Calculated properties

1. alpha-Al2O3 [R-3c, rhombohedral], interstitial Al (Al_{i}), charge -2, spin 1/2, about C3 symmetry, nucleus: Al with 6 O at 2.00 to 2.14 Å, 2.41 Å from the atom with the most spin: r²SCAN on HSE06 geometries (remark: the state is in doubt) quadrupole coupling eQVzz/h of ²⁷Al -13.5 MHz, net spin on the atom (in its Voronoi cell) 0.014 electrons